Calculated properties

[r2SCAN with HSE06 band edges] CaAl2SiO6 (Cc), manganese replacing aluminum, 4a site (0.3, 0.4, 0.97), most favorable growth conditions for the defect (remark: further charges may be stable): defect formation energy at mid-gap = 1.31 eV
[r2SCAN with HSE06 band edges] AlN (Fm-3m), oxygen replacing nitrogen, growth conditions giving the lowest defect formation energy: defect formation energy at mid-gap = 1.00 eV
[r2SCAN with HSE06 band edges] YInO3 (P63cm), Mg on In's site, in the growth that favours it most: defect formation energy at mid-gap = 0.79 eV
[r2SCAN with HSE06 band edges] BaNiO2 (Cmcm), interstitial Ba, in the growth that favours it most (remark: further charges may be stable): defect formation energy at mid-gap = 4.72 eV
[r2SCAN with HSE06 band edges] Nd(SO4)(OH) (P21/c), oxygen self-interstitial, growth conditions giving the lowest defect formation energy: defect formation energy at mid-gap = 2.66 eV
[r2SCAN with HSE06 band edges] LaSeF (P63/mmc), F on Se's site, in the growth that favours it most (remark: further charges may be stable): defect formation energy at mid-gap = 0.20 eV
[r2SCAN with HSE06 band edges] BaTaF7 (Pa-3), hafnium replacing tantalum, growth conditions giving the lowest defect formation energy: defect formation energy at mid-gap = -0.46 eV
[r2SCAN with HSE06 band edges] double perovskite Sr2NdTaO6, strontium antisite on the neodymium site, growth conditions giving the lowest defect formation energy: defect formation energy at mid-gap = -0.49 eV